At the RPBE//r2SCAN+rVV10 level, the etch step (*Si)2(*SiF)SiF + HF(g) → (*Si)2SiF2 + *SiHF (HF breaking the Si-Si dimer bond; biaxially strained by +2%) on dimerized Si(100)-(2×1) with one terminal Si-F bond per dimer atom (simulation cell of 1.23 nm²) (remark: not checked against measurements) shows an adsorption energy before reaction (negative if bound) of 0.06 eV and a reaction energy (from the separated reactants to the product) of -1.05 eV.
According to RPBE//r2SCAN+rVV10, the etch step *Hf + *OH + HCl(g) → *Hf-Cl + H2O(g) (HCl turning OH into H2O) on aminated monoclinic HfO2(001), with 3.8 bridging NH2 and 3.8 bridging OH per nm² (1.06 nm² cell) (remark: not checked against measurements; the surface is metastable, as it has a lower form) has an adsorption energy before reaction (negative if bound) of 0.11 eV and a reaction energy (from the separated reactants to the separated products, at the best site found) of 0.76 eV.
According to ωB97M-V//r2SCAN+rVV10, the reaction O-H* + Sn(OMe)4 → O-Sn(OMe)3* + MeOH (first ligand exchange) on hydroxylated wurtzite ZnO(0001), with 5.6 bridging OH per nm² (1.08 nm² cell) (remark: not checked against measurements; other bonds change too; the polar slab has an unscreened field) has an adsorption energy before reaction (negative if bound) of -3.18 eV.
At the r2SCAN+rVV10 level, the etch step (*CH2)2(*O)SiF + HCl(g) → (*CH2)2SiClF + *OH (HCl breaking the Si-O back bond; CH2 in place of two of the site's O neighbours) on α-cristobalite SiO$_2$ cut along the (101) plane and hydroxylated to 4.9 Q³ Si–OH groups per nm² (simulation cell of 1.63 nm²) (remark: not checked against measurements) shows an adsorption energy before reaction (negative if bound) of -0.52 eV and a reaction energy (from the separated reactants to the product) of 0.45 eV.
At the HSE06-D3(BJ)//r2SCAN+rVV10 with a CCSD(T) cluster correction level, the etch step (*Ge)3GeH + HBr(g) → (*Ge)3GeBr + H2(g) (HBr replacing H) on H-terminated Ge(111) (one H per surface Ge atom) (simulation cell of 1.25 nm²) (remark: not checked against measurements) shows an adsorption energy before reaction (negative if bound) of -0.15 eV, a reaction energy (from the separated reactants to the separated products) of -0.88 eV, a reaction energy (from the separated reactants to the adsorbed products, before desorption) of -0.93 eV and a desorption energy of the gaseous product of 0.05 eV.
At the ωB97M-V//r2SCAN+rVV10 level, the etch step (*Si)SiF3 + F2(g) → *SiF + SiF4(g) (F2 breaking the last Si-Si back bond; once the site has reacted with 2 F2) on Si$_{0.5}$Ge$_{0.5}$(100)-(2×1) with its dimer atoms each bearing one F (initial bond lengths of one Si at the site: Si–F 1.56, 1.59 and 1.60 Å, Si–Si 2.34 Å, 1.22 nm² surface cell) (remark: not checked against measurements; one random arrangement of the alloy) shows an adsorption energy before reaction (negative if bound) of -0.13 eV and a reaction energy (from the separated reactants to the separated products) of -7.66 eV.
According to ωB97M-V//r2SCAN+rVV10 with a CCSD(T) cluster correction, the reaction H(g) + H* → H2(g) (abstraction by a radical) at a surface C atom on H-covered (000$\bar{1}$) surface of 4H-SiC (A = 0.98 nm² per surface cell) (remark: not checked against measurements) has an adsorption energy before reaction (negative if bound) of 0.04 eV, a reaction energy (from the separated reactants to the separated products) of -0.08 eV, a reaction energy (from the separated reactants to the adsorbed products, before desorption) of -0.15 eV and a desorption energy of the gaseous product of 0.07 eV.
At the RPBE//r2SCAN+rVV10 level, the reaction O-H* + SiMe3(NMe2) → O-SiMe3* + HNMe2 (first ligand exchange) on hydroxylated rutile SnO2(110), with 4.7 terminal OH and 4.7 bridging OH per nm² (1.29 nm² cell) (remark: not checked against measurements; sensitive to the slab's thickness) shows an adsorption energy before reaction (negative if bound) of 0.26 eV, a reaction energy (from the separated reactants to the separated products) of -0.22 eV, a reaction energy (from the separated reactants to the adsorbed products, before desorption) of 0.12 eV and a desorption energy of the gaseous product of -0.34 eV.
According to rev-vdW-DF2//r2SCAN+rVV10, the reaction N-H* + SiH2I2 → N-SiHI2* + H2 (first ligand exchange) on β-Si3N4(0001) with 6.0 NH2 and 6.0 NH per nm² (1.50 nm² cell) (remark: not checked against measurements) has an adsorption energy before reaction (negative if bound) of -0.61 eV, a reaction energy (from the separated reactants to the separated products) of -1.02 eV, a reaction energy (from the separated reactants to the adsorbed products, before desorption) of -1.09 eV and a desorption energy of the gaseous product of 0.06 eV.
According to ωB97M-V//r2SCAN+rVV10, the ligand transfer F* + SiHCl(CH3)2 → Cl* + SiHF(CH3)2, which hands Cl to a top Y atom (originally bonded to 8 F) on YF$_3$ (010) (surface area of 1.66 nm² per cell) (remark: not checked against measurements) has an adsorption energy before reaction (negative if bound) of -0.63 eV, a reaction energy (from the separated reactants to the separated products) of -0.30 eV, a reaction energy (from the separated reactants to the adsorbed products, before desorption) of -1.09 eV and a desorption energy of the gaseous product of 0.80 eV.
At the ωB97M-V//r2SCAN+rVV10 level, the ligand transfer F* + TiCl4 → Cl* + TiFCl3, which hands Cl to a top Al atom (originally bonded to 2 O and 2 F) on fluorinated alpha-Al$_2$O$_3$(0001), 10.2 F/nm² (surface area of 1.37 nm² per cell) (remark: not checked against measurements; the starting site has a lower form) shows an adsorption energy before reaction (negative if bound) of -0.85 eV, a reaction energy (from the separated reactants to the separated products) of -0.07 eV, a reaction energy (from the separated reactants to the adsorbed products, before desorption) of -1.03 eV and a desorption energy of the gaseous product of 0.96 eV.
At the r2SCAN+rVV10 level, the reaction Al(CH3)3(g) → Al(CH3)2* + CH3* (dissociative adsorption) at the two atoms of one dimer (bare As and bare As) on clean GaAs(001)-c(4×4)β surface (central dimer of the block, 1.28 nm² surface cell) (remark: not checked against measurements) shows an adsorption energy before reaction (negative if bound) of -0.64 eV and a reaction energy (from the separated reactants to the product) of -1.13 eV.
At the r2SCAN+rVV10 level, the reaction O-H* + AlEt3 → O-AlEt2* + C2H6 (first ligand exchange) on hydroxylated (001) surface of monoclinic ZrO$_2$, bearing 7.5 bridging OH groups per square nanometre (A = 1.07 nm² per surface cell) (remark: not checked against measurements) shows an adsorption energy before reaction (negative if bound) of -1.92 eV, a reaction energy (from the separated reactants to the separated products) of -2.49 eV, a reaction energy (from the separated reactants to the separated products, at the best site found) of -3.40 eV, a reaction energy (from the separated reactants to the adsorbed products, before desorption) of -2.83 eV and a desorption energy of the gaseous product of 0.34 eV.
At the HSE06-D3(BJ)//r2SCAN+rVV10 level, the reaction SiH2Cl2(g) → SiH2Cl* + Cl* (dissociative adsorption) at the two atoms of one dimer (bare Si and bare Si) on otherwise H-covered Si0.75Ge0.25(001)-2×1, strained to the lattice of Si (−1.0%) (2.36 nm² cell) (remark: not checked against measurements; one random arrangement of the alloy) shows an adsorption energy before reaction (negative if bound) of -0.52 eV and a reaction energy (from the separated reactants to the product) of -2.56 eV.